trititanium aluminide (Pmmn, #59), (0 0 1) surface, slab thickness = 10.1 Å by EAM (force field) → surface energy γ 1.3 J m-2
antiperovskite rubidium auride oxide, Cd_Au center, 1-in-7 replacement by DFT (PBEsol) → ΔE_sub 0.9 eV
In3GaAl3N7 (Cm, #8), Ga_Al^0 center (site 3 of 3), 42 atoms per supercell by hybrid DFT (HSE06) → calculated widest band gap in the vicinity of the Fermi level 2.074 eV, calculated energy of the lowest unoccupied state relative to the highest occupied state 2.074 eV
TiNb2Sb (P42/mmc, #131), Ti_Nb^0 center, 32 atoms per supercell by hybrid DFT (HSE06) → average DOS within approximately ±0.4 eV of the Fermi level 0.843 states/eV per atom
KAuCl2 (C2/m) by DFT (r2SCAN) → enthalpy of formation -1.2 eV atom⁻¹
Nb2Te3 (C2/m, #12), (0 1 0) surface, slab thickness = 3.6 Å by hybrid DFT (HSE06) → calculated minimum direct band gap 0.714 eV
BaMgS2 (Pmmn), (010) surface, 12.5 Å film by HISS → electron affinity χ 2.1 eV
Zr2RuRh (Amm2, #38) by r2SCAN+rVV10 → atomic volume 18 A^3/atom
HfZrNi2Ge4 (P4mm), Mn substituting for Ni, 1 in 8 by DFT (LDA) (remark: doubtful: it includes the strain energy of another functional's geometry) → ΔE_sub 0.6 eV
Bi3Se4 (R-3m, #166) by r2SCAN+D3(BJ) → a 4.316 Å, unit cell dimension c 37.95 Å; vs experimental value: a = 4.23, c = 40.5 Å (rhombohedral, related to tetradymite, hexagonal axes, electron diffraction)
Hf2ZrCo3 (P4/mmm), (110) surface, 8.8 Å film by PET-OMat-S (machine-learned potential) → surface energy γ 1.5 J m-2
VTi3C3N (R3m, #160) by PET-OMAD-S (machine-learned potential) → lowest zone-centre optic mode frequency (negative when imaginary) 164.0 cm^-1
PtPd3Ga4 (R3, #146), Zn_Ga center (next to 6 Ga, 6 Pd and 1 Pt), 1-in-16 replacement by DFT (r2SCAN) (remark: doubtful: the k-mesh, or the interpolation on it, may be too coarse) → average DOS within approximately ±0.4 eV of the Fermi level 0.308 states/eV per atom
MoV3S8 (P1, #1), As_S center (site 5 of 8), 1-in-16 replacement by r2SCAN+D3(BJ) → average DOS within approximately ±0.4 eV of the Fermi level 0.401 states/eV per atom, spin polarization ratio near the Fermi energy -1.50 %, net spin magnetic moment per cell 5.152 μB, largest local magnetic moment (spin contribution) 1.109 μB
Pd2Au3Sn2 (C2/m, #12), (0 1 0) surface, slab thickness = 7.0 Å by DFT (r2SCAN) → work function 4.5 eV
Ag2AuIn (P3m1, #156), (11-20) surface, slab thickness = 9.0 Å by DFT (r2SCAN) → surface energy γ 0.6 J m-2